DFT results

With r2SCAN+rVV10, we obtain for NiW3B3 [Cmcm] a highest plasma frequency of any direction of 4.42 eV and a ratio of the highest to the lowest plasma frequency of 1.14.